OH-terminated α-cristobalite SiO2(101) (single silanols, 4.9 OH/nm²), reaction O-H* + Ru(PhEt)(Et-chd) → O-Ru(PhEt)(Et-chd·H)* (Ru(PhEt)(Et-chd) = (1-ethyl-1,4-cyclohexadiene)(ethylbenzene)ruthenium), at a gas pressure of 10 Pa, in a 1.63 nm² simulation cell | transition-state theory on rev-vdW-DF2//r2SCAN+rVV10 (remark: this method missed its lab check on sticking probabilities; a lower path may exist) | Arrhenius activation energy at 250 °C, relative to the adsorbed state 0.98 eV | base-10 logarithm of the unimolecular rate constant from the adsorbed state in s⁻¹ at 250 °C 3.1 | log10(k_−1/s⁻¹) for the reverse step at 250 °C 8.6 | base-10 logarithm of the per-site forward rate in s⁻¹ at 250 °C, assuming no reverse reaction -4.6
β-Si3N4(0001) (surface groups per nm²: 6.0 Si-H, 6.0 NH), reaction N-H* + Hf(NMe2)4 → N-Hf(NMe2)3* + HNMe2 (Hf(NMe2)4 = tetrakis(dimethylamido)hafnium), 1.50 nm² of surface per supercell | r2SCAN+rVV10 | Hf–N bond length of the newly formed bond in the product 2.19 angstrom
clean W(110) surface, reaction MoO2Br2 → MoO2Br* + Br* at a full inhibitor layer of butanethiol (bound by BuSH → C4H9S* + ½ H2; 6.1 per nm²), 1.48 nm² of surface per supercell | optB88-vdW//r2SCAN+rVV10 (remark: not checked against measurements; the inhibitors move aside, over an unknown barrier; the top may be a constrained point on the way into the layer) | energy of the transition state with respect to the separated reactants 2.15 eV | transition-state destabilization by the inhibitor (positive if raised), inhibited minus uninhibited surface at their respective best sites 7.12 eV
amorphous HfO2 surface bearing 6.7 OH groups per nm², reaction O-H* + HfCl4 → O-HfCl3* + HCl at a full inhibitor layer of benzotriazole (bound by benzotriazole + OH* → C6H4N3* + H2O; 4.2 per nm²), less one molecule per cell,, 1.19 nm² of surface per supercell | optB88-vdW//r2SCAN+rVV10 (remark: not checked against measurements; an unconfirmed saddle; one patch of a glass that a learned potential made) | energy of the transition state with respect to the separated reactants -0.09 eV | activation barrier from the adsorbed state 1.08 eV | transition-state destabilization by the inhibitor (positive if raised), inhibited minus uninhibited surface at their respective best sites 1.40 eV
Si(100)-(2×1) with one Si–NH2 and one Si–H per dimer and all Si–NH2 sites along the same edge of the row, reaction Si-H* + HfCp(NMe2)3 → Si-Hf(C5H5)(NMe2)2* + HNMe2 (HfCp(NMe2)3 = (cyclopentadienyl)tris(dimethylamido)hafnium), 1.18 nm² of surface per supercell | r2SCAN+rVV10 | Hf–Si bond length of the newly formed bond in the product 2.84 angstrom
clean Cu(111) surface, reaction Si2Cl6 → Si(SiCl3)Cl2* + Cl* at a full inhibitor layer of aniline (bound by aniline → C6H6N* + ½ H2; 5.4 per nm²), less one molecule per cell,, at a gas pressure of 10 Pa, in a 1.48 nm² simulation cell | transition-state theory on optB88-vdW//r2SCAN+rVV10 (remark: not checked against measurements; with estimated vibrations) | Arrhenius activation energy at 400 °C, relative to the adsorbed state 1.81 eV | base-10 logarithm of the unimolecular rate constant from the adsorbed state in s⁻¹ at 400 °C -0.5 | log10(k_−1/s⁻¹) for the reverse step at 400 °C -1.8 | base-10 logarithm of the per-site forward rate in s⁻¹ at 400 °C, assuming no reverse reaction -10.5
clean Co(0001) surface, reaction CoCp(CO)2 → Co(CO)2* + C5H5* (CoCp(CO)2 = dicarbonyl(cyclopentadienyl)cobalt), 0.84 nm² of surface per supercell | r2SCAN+rVV10 (remark: not checked against measurements; a structure isn't fully relaxed; other bonds change too) | reaction energy from the separated reactants to the adsorbed products -2.86 eV
clean Ru(0001) surface, reaction MeSO3H → CH3O3S* + H* (by C-H scission; MeSO3H = methanesulfonic acid), 1.01 nm² of surface per supercell | RPBE//r2SCAN+rVV10 (remark: r2SCAN+rVV10 missed its lab check on barriers) | energy of the transition state with respect to the separated reactants 1.07 eV
bare cubic TaN(100), distorted, reaction HfCl4 → HfCl3* + Cl* at a full inhibitor layer of butylphosphonic acid (bound by BuPO3H2 → PC4H10O3* + ½ H2; 5.2 per nm²), 1.54 nm² cell, gas at 10 Pa | transition-state theory on optB88-vdW//r2SCAN+rVV10 (remark: not checked against measurements; a structure isn't fully relaxed; from a constrained structure, not a true saddle; its electronic state is in doubt; the ideal slab's distortion is peculiar to this cell; with estimated vibrations) | base-10 logarithm of the unimolecular rate constant from the adsorbed state in s⁻¹ at 250 °C -53.2
clean TiN(100), reaction [C4H9S]* + CCTBA → [C4H9S]Co2(CO)5(C6H10)* + CO (CCTBA = dicobalt hexacarbonyl tert-butylacetylene) at a full inhibitor layer of butanethiol (bound by BuSH → C4H9S* + ½ H2; 5.6 per nm²), at a gas pressure of 10 Pa, in a 1.78 nm² simulation cell | transition-state theory on optB88-vdW//r2SCAN+rVV10 (remark: not checked against measurements; from a constrained structure, not a true saddle; its electronic state is in doubt; the final products' energy is unknown; the reference layer relaxed to a lower form; with estimated vibrations) | lg(r_net / s⁻¹) per site, competing pathways excluded, T = 150 °C -68.6 | lg(r_net / s⁻¹) per site, competing pathways excluded, T = 250 °C -56.0 | lg(r_net / s⁻¹) per site, competing pathways excluded, T = 350 °C -47.3
model of the native oxide film on cobalt, wurtzite CoO(0001) with bridging OH at a surface density of 5.7 nm⁻², reaction MoO2Br2 → MoO2Br* + Br* (with one of the surface's O pulled off it and onto the Mo in the product's settled form), 1.40 nm² of surface per supercell | HSE06-D3(BJ)//r2SCAN+rVV10 (remark: r2SCAN+rVV10 missed its lab check on barriers; a lower path may exist; an unconfirmed saddle) | energy of the transition state with respect to the separated reactants -2.16 eV
bare Mo(110), reaction Si(NCO)4 → Si(NCO)3* + NCO* at a full inhibitor layer of butanethiol (bound by BuSH → C4H9S* + ½ H2; 5.9 per nm²), less one molecule per cell,, 1.54 nm² cell | optB88-vdW//r2SCAN+rVV10 (remark: not checked against measurements; the inhibitors move aside, over an unknown barrier) | reaction energy from the separated reactants to the adsorbed products -0.89 eV
bare tetragonal W2N(001), of the β-Mo2N type versus methylated amorphous SiO2 (a model of SiOCH), with 2.8 Si-CH3 and 1.4 OH per nm², initial uptake of bis(ethylcyclopentadienyl)ruthenium with no inhibitor, precursor pressure at the surface 10 Pa | transition-state theory on r2SCAN+rVV10 (no better than guessing on published processes) (remark: this method missed its lab check on sticking probabilities; first steps on ideal surfaces, not a film's selectivity; one patch of a glass that a learned potential made; the limits are for a further step that takes 1 s or no time; the slab has a lower form; the slab may have a lower form; this approach missed its lab check on selectivity; uptake on SiOCH may be too high; uptake on W2N(001) may be too high) | lower bound on log₁₀(r_W2N(001)/r_SiOCH) at 150 °C 18.8 | log10(r_W2N(001)/r_SiOCH) upper bound (150 °C) 22.8
pristine C54-TiSi2(001), reaction HfCp(OMe)3 → C8H13HfO3* + H* (by C-H scission; HfCp(OMe)3 = (cyclopentadienyl)trimethoxohafnium), at a gas pressure of 10 Pa, in a 1.57 nm² simulation cell | transition-state theory on rev-vdW-DF2//r2SCAN+rVV10 (remark: this method missed its lab check on sticking probabilities; other bonds change too; the slab has a lower form) | Arrhenius activation energy at 250 °C, relative to the adsorbed state 0.79 eV | base-10 logarithm of the unimolecular rate constant from the adsorbed state in s⁻¹ at 250 °C 5.6 | log10(k_−1/s⁻¹) for the reverse step at 250 °C 7.7 | log10 of the reaction probability at 250 °C 0.0
amorphous Al2O3 with 7.2 OH per nm², reaction O-H* + WOCl4 → O-WOCl3* + HCl at a full inhibitor layer of aniline (bound by aniline + OH* → C6H6N* + H2O; 4.5 per nm²), 1.11 nm² cell, gas at 10 Pa | transition-state theory on r2SCAN+rVV10 (remark: not checked against measurements; from a constrained structure, not a true saddle; its electronic state is in doubt; one patch of a glass that a learned potential made; the final products' energy is unknown; the slab has a lower form; with estimated vibrations) | lg(r_net / s⁻¹) per site, competing pathways excluded, T = 250 °C -34.7 | lg(r_net / s⁻¹) per site, competing pathways excluded, T = 400 °C -27.1 | lg(r_net / s⁻¹) per site, competing pathways excluded, T = 550 °C -22.3
Mo native oxide, modeled as a-MoO3 with 4.1 OH/nm², reaction O-H* + HfCl4 → O-HfCl3* + HCl at a full inhibitor layer of pyridine (bound by pyridine → C5H4N* + H*; 2.0 per nm²), at a gas pressure of 10 Pa, in a 1.46 nm² simulation cell | transition-state theory on r2SCAN+rVV10 (remark: not checked against measurements; from a constrained structure, not a true saddle; its electronic state is in doubt; one patch of a glass that a learned potential made; with estimated vibrations) | Arrhenius activation energy at 250 °C, relative to the adsorbed state 0.81 eV | base-10 logarithm of the unimolecular rate constant from the adsorbed state in s⁻¹ at 250 °C 5.3